BrCa₂ClH₂ in P4mm, tetragonal, ε_biax = -3% in the (001) plane, all other strains zero | PBE+D3(BJ) | static dielectric constant: 8